Simulation summary

RPBE on r2SCAN geometries gives the recoil ejection of SiCl(NH2) from the surface of HCl-modified (3.4 nm⁻²) reconstructed a-Si3N4 surface with NH2 and NH (outward momentum normal to the surface imparted to the entire SiCl(NH2) moiety, attached via 2 Si–N bonds with its Si lying 1.89 Å beneath the topmost atom, 1.16 nm² simulation cell, 0 K) (remark: not checked against measurements; a learned potential made the glass) a frozen-atom removal energy (to take neutral SiCl(NH2) far away with every atom frozen) of 6.65 eV.